Computed values

Crystal; Case; Theory; Remark; Initial-state O 1s core-level binding energy shift relative to the O average in the defect-free film [eV]; ΔE_B(O 1s, initial state) with respect to the same site in the defect-free cell [eV]
non-crystalline InGaZnO4; "O atom (bonded to 1 In, 1 Ga and 1 Zn; to 2 In, 1 Ga and 1 Zn without the defect; 3.00 Å from the defect) at an O vacancy (charge +2; the missing O was bonded to 3 In and 1 Ga; nearest metals In at 2.2 Å, Ga at 2.2 Å, In at 2.4 Å, In at 2.9 Å and Zn at 3.5 Å)"; r2SCAN; "not checked against measurements; a learned potential made the glass; without the cell's charged background, about 0.2 eV higher per unit of positive charge; with the core hole its sign may differ"; 0.28; -0.02